DFT results

compound & system & theory & remark & Arrhenius activation energy of the reaction from the adsorbed state (250 °C) [eV] & log10 of the rate constant of the reaction from the adsorbed state in s⁻¹ (250 °C) & log10 of the reaction probability per collision (250 °C) \\
\hline
clean tungsten (110) surface & reaction MoCp2H2 → MoH(C5H5)2* + H* (MoCp2H2 = bis(cyclopentadienyl)dihydridomolybdenum) at a full inhibitor layer of (dimethylamino)trimethylsilane (bound by SiMe3(NMe2) → SiC5H14N* + ½ H2; 2.0 per nm²), less one molecule per cell,, 10 Pa gas pressure, 1.48 nm² cell & transition-state theory on rev-vdW-DF2//r²SCAN+rVV10 & not checked against measurements; from a constrained structure, not a true saddle; with estimated vibrations & 0.33 & 10.0 & 0.0 \\